First-principles data

1. In_2 on TiN(111) with the next N plane completely substituted by O, most stable of the structures adsorbed flat: r2SCAN+rVV10 (remark: an idealized termination) shortest In-In internuclear distance in the cluster 3.83 Å, min. distance to a surface oxygen atom 2.35 Å, cluster net charge from Bader analysis 1.61 e, cluster-projected net spin moment, Hirshfeld scheme 0.0 μB, binding energy of the cluster to the surface, relative to the free cluster in the same frozen geometry (positive if bound) 4.29 eV
2. In_2 cluster on Si(111):H with each top-layer Si atom bonded to one H, most stable of the structures adsorbed flat: r2SCAN+rVV10 shortest In-In internuclear distance in the cluster 3.00 Å, min. distance to a surface hydrogen atom 2.30 Å, cluster net charge from Bader analysis 0.35 e, cluster-projected net spin moment, Hirshfeld scheme 1.4 μB, binding energy of the cluster to the surface, relative to the free cluster in the same frozen geometry (positive if bound) 0.65 eV
3. In cluster with 4 atoms on Ru(0001), most stable of the structures adsorbed flat: r2SCAN+rVV10 (remark: the program warned about an electronic state) shortest In-In internuclear distance in the cluster 3.02 Å, min. distance to a surface ruthenium atom 2.72 Å, cluster net charge from Bader analysis 1.02 e, cluster-projected net spin moment, Hirshfeld scheme 0.0 μB, binding energy of the cluster to the surface, relative to the free cluster in the same frozen geometry (positive if bound) 9.57 eV